Calculations on a (0001)-oriented surface of Ti₆GaSi [P-6m2, hexagonal] with RPBE (remark: on the Ti3Si side of (0001), with the saddle 0.99 eV below the gas) yield a dissociative adsorption barrier of gas-phase N₂ (RPBE) of 0.00 eV.
With RPBE, we obtain for a (010)-oriented surface of CrB-type scandium monosilicide (remark: on (010), next to Sc and Si) a dissociative adsorption barrier of gas-phase N₂ (RPBE) of 0.84 eV, a DFT-RPBE N₂ dissociation barrier relative to the adsorbed molecule of 1.17 eV, a DFT-RPBE transition state energy for dissociative chemisorption of N₂ of 0.84 eV and a DFT-RPBE energy of side-by-side N₂ dissociation products of -1.30 eV.